DFT results

Within ωB97M-V//r2SCAN+rVV10, the reaction O-H* + Hf(NMe2)4 → O-Hf(NMe2)3* + HNMe2 (Hf(NMe2)4 = tetrakis(dimethylamido)hafnium) at a full inhibitor layer of benzotriazole (bound by benzotriazole + OH* → C6H4N3* + H2O; 4.2 per nm²) on amorphous HfO2 with 6.7 OH per nm² (1.19 nm² cell) (remark: not checked against measurements; a surface atom is drawn up, over an unknown barrier; one patch of a glass that a learned potential made) is found to have a ΔE, separated reactants → adsorbed products of 1.15 eV and a reaction energy between isolated reactants and isolated products of 1.42 eV.